HSE06 on r2SCAN+rVV10 geometries predicts that a GaSe-type Ga₂SSe bilayer in AbbA BccB stacking with the layers facing each other through their Se planes, each layer Se-Ga-Ga-S from the interface outward (stacking notation starts at the bottom, capitals mark anions) (remark: not checked against measurements) has a mean electrostatic potential at the upper layer's atoms minus the lower's of -15.5 mV.
HSE06 on r2SCAN+rVV10 geometries gives a parallel bilayer of MoSi2N4 in AbBcBbA BcCaCcB stacking (under a vertical pressure of 2 GPa, sites lettered from the bottom, anions in capitals) (remark: not checked against measurements) a mean electrostatic potential at the upper layer's atoms minus the lower's of 178.6 mV.
HSE06 on r2SCAN+rVV10 geometries gives a parallel bilayer of GaSe-type InTe in AbbA BccB stacking (stacking notation starts at the bottom, capitals mark anions) (remark: not checked against measurements) a mean electrostatic potential at the upper layer's atoms minus the lower's of -31.4 mV.